DFT results

PET-OMAD-S (machine-learned potential) predicts that GeSiO4 in P2/c, no. 13 has a volume of 8.4 Å³ per atom.
rev-vdW-DF2 predicts that PbSi3C3Sn in R3m, no. 160 has a volume of 15.2 Å³ per atom.
optB88-vdW predicts that GaIn4BN6 in Cm, no. 8 has a theoretical band gap of 0.61 eV.
GGA-PBEsol predicts that TlSe-type InKS2 in I4/mcm, no. 140 has a bulk modulus of 26 GPa.